Simulation summary

At the Boltzmann equation in the hybrid HSE06 level, rhombohedral lanthanum aluminate (temperature: 600) shows an average lattice thermal conductivity at 600 K from the Boltzmann transport equation (HSE06) of 4.98 W m-1 K-1, a lattice contribution to the thermal conductivity at 600 K, minimized over direction (Boltzmann equation, HSE06 hybrid functional) of 4.64 W m-1 K-1, a ratio of κ_L along the most conductive direction to that along the least conductive at 600 K (Boltzmann transport, HSE06) of 1.22, a HSE06 mean relative line width of the phonon modes at 600 K from the Peierls-Boltzmann equation of 4.90 % and an off-diagonal fraction κ_OD/κ_L at 600 K from phonon Boltzmann transport at the HSE06 level of 20.00 %.
According to Boltzmann equation in the hybrid HSE06, Al2SiO5 (Pnnm) (temperature: 600) has an average lattice thermal conductivity at 600 K from the Boltzmann transport equation (HSE06) of 5.33 W m-1 K-1, a lattice contribution to the thermal conductivity at 600 K, minimized over direction (Boltzmann equation, HSE06 hybrid functional) of 3.66 W m-1 K-1, a ratio of κ_L along the most conductive direction to that along the least conductive at 600 K (Boltzmann transport, HSE06) of 1.87, a HSE06 mean relative line width of the phonon modes at 600 K from the Peierls-Boltzmann equation of 4.70 % and an off-diagonal fraction κ_OD/κ_L at 600 K from phonon Boltzmann transport at the HSE06 level of 24.11 %.
At the Boltzmann equation in the hybrid HSE06 level, rhombohedral LaCrO3 (lanthanum chromite) (R-3c, no. 167) (temperature: 600) (remark: without scattering by spins) shows an average lattice thermal conductivity at 600 K from the Boltzmann transport equation (HSE06) of 1.94 W m-1 K-1, a lattice contribution to the thermal conductivity at 600 K, minimized over direction (Boltzmann equation, HSE06 hybrid functional) of 1.80 W m-1 K-1 and a ratio of κ_L along the most conductive direction to that along the least conductive at 600 K (Boltzmann transport, HSE06) of 1.23.